Simulation summary

crystal, symmetry, measured, functional, ρ [g cm⁻³], average nearest-neighbor distance [Å], unit-cell edge length a [Å], shortest interatomic distance involving Na [Å]
NaSb, "F-43m, no. 216", "NaSb (monoclinic, P21/c): density 4.03 g/cm³ (calculated density)", DFT (PBE), 2.816, 3.026, 6.989, 3.026